Computed values

r2SCAN run on CdHg4Zn3S8 [R3m] finished: enthalpy of formation = -0.56 eV/atom
HSE06 run on K2GeH6 [Fm-3m] finished: enthalpy of formation = -0.03 eV/atom
r2SCAN+D3(BJ) run on Mg2SiGeN4 [Pc] (remark: doubtful: it includes the strain energy of another functional's geometry) finished: enthalpy of formation = -1.11 eV/atom
HSE06 run on Hf3ZrC [Pm-3m] (remark: doubtful: it includes the strain energy of another functional's geometry) finished: enthalpy of formation = -0.28 eV/atom
r2SCAN run on MoRe8 [I4/mmm] finished: enthalpy of formation = 0.22 eV/atom
TPSS run on ScCu5 [F-43m] (remark: doubtful: it includes the strain energy of another functional's geometry) finished: enthalpy of formation = -0.15 eV/atom
PBEsol run on Hg3SSe2 [Cmc21] finished: enthalpy of formation = -0.20 eV/atom
r2SCAN+rVV10 run on Nb3Fe3Ni3InGa2 [Imm2] finished: enthalpy of formation = -0.18 eV/atom
HSE06 run on K3NbSe4 [I-43m] finished: enthalpy of formation = -1.22 eV/atom
vdW-DF-cx run on Ba2ZnCuP2 [P-6m2] finished: enthalpy of formation = -0.78 eV/atom
r2SCAN+rVV10 run on SrLa2SnO6 [R-3] finished: enthalpy of formation = -3.08 eV/atom
RPA@r2SCAN run on Ga2BN2P [Imm2] finished: enthalpy of formation = -0.49 eV/atom
PBEsol run on Sc2CdSe4 [Fd-3m] finished: enthalpy of formation = -1.39 eV/atom
PET-OMat-S (machine-learned potential) run on Al3Ge [Fm-3m] finished: enthalpy of formation = 0.17 eV/atom
r2SCAN+D4 run on NaZnCdAlSe3S [P1] (remark: doubtful: it includes the strain energy of another functional's geometry) finished: enthalpy of formation = -1.03 eV/atom
r2SCAN+SOC run on IrRuCu2Al4 [P3m1] finished: enthalpy of formation = -0.44 eV/atom